r²SCAN gives substitutional C on the O site complexed with substitutional Zr on the Hf site in HfO<sub>2</sub> (hafnium dioxide) (Pca2<sub>1</sub>) (charge +1, at a 4-fold site of O, C1 symmetry, local vibrational mode: the only one, mainly a stretch of O-C) (remark: its lab check passed, but had no case like this) an isotope shift of the harmonic wavenumber (¹³C in place of ¹²C at the defect's C) of -22.7 cm-1 and an isotope shift of the harmonic wavenumber (¹⁸O in place of ¹⁶O at an O 1.45 Å from the defect's C) of -18.1 cm-1.
PBEsol on HSE06 geometries gives substitutional Ca on the Ga site complexed with substitutional Hf on the Ga site in beta-gallia (C2/m) (charge +1, spin 1/2, on the Ga site with 6 O at a mean 2.00 Å and the Ga site with 6 O at a mean 2.00 Å, about C1 symmetry, nucleus: Hf with 6 O at 1.96 to 2.16 Å, part of the defect, 5.16 Å from the atom with the most spin) (remark: the isotropic part lacks core polarization) an isotropic ¹⁷⁷Hf hyperfine coupling a of -0.23 MHz and an axial ¹⁷⁷Hf hyperfine coupling b (A∥ = a + 2b) of -0.01 MHz.